First-principles data

An O atom (bonded to 1 In, 1 Ga and 1 Zn at 1.83 to 2.07 Å) in low-density amorphous InGaZnO$_{4}$ (5.53 g/cm³) (defect-free, quenched sample 6) was studied in r2SCAN (remark: such values missed their lab check; a learned potential made the glass), where its C_Q (e²qQ/h) of ¹⁷O equals 5.16 MHz and its η$_{Q}$ equals 0.38.
Heusler ScCu2In [Fm-3m] was studied in RPBE (remark: not checked against measurements), where its electron-phonon coupling parameter equals 0.295, its transport EPC constant λ$_{tr}$ equals 0.326 and its logarithmic mean phonon energy, ω$_{log}$ equals 12.5 meV.